The band of the C-C stretch of CH bonded to two C and Ru (mixed with the bend of CH bonded to two C and Ru; the highest in wavenumber of 3 such; 3 modes per cell) at the reacting site after the step RuCp2 → C10H9Ru* + H* (RuCp2 dissociates at a C-H bond of a ring) on Ru(0001)-(2×2)-O (hcp hollow, 1/4 ML) (1.0 nm² per periodic cell) was studied in PBEsol (remark: the product may have lower forms), where its average bond length for the stretching mode equals 1.433 Å. Within HISS, a vacancy–gallium defect pair (Vac$_\text{O}$–Ga$_\text{Hf}$) in ordered Hf$_{0.5}$Zr$_{0.5}$O$_2$ in Pc (at an O site coordinated by 2 Hf and 1 Zr (mean distance 2.11 Å), magnetic moment 0 μB in charge state +1 and 1 μB in charge state 0, metastable configuration in charge state +1) (remark: one charge is never the lowest (negative U); this method missed its lab check) is found to have an E(+/0) - E$_{VBM}$ of 4.81 eV and an E$_{CBM}$ - E(+/0) of 1.69 eV.